Simulation summary

Q: What does r²SCAN give for InSc₈Zr₂ [C2/m, no. 12]?
A: The E_form is -0.08 eV/atom.

Q: What does r²SCAN+rVV10 give for rubidium indium diselenide [C2/c, no. 15]?
A: The E_hull is 0.0 meV atom⁻¹, the energy of cohesion is 3.34 eV/atom and the crystallographic density Dx is 4.49 g/cm³.

Q: What does r²SCAN give for Ir₅PdV₂ [Amm2, no. 38]?
A: The N(EF) including spin-orbit coupling is 0.52 per eV per atom.

Task: estimate the r²SCAN+rVV10 result for As₃Se₄ [C2/m, no. 12] (remark: elastically unstable).
Answer: crystallographic density Dx 5.54 g/cm³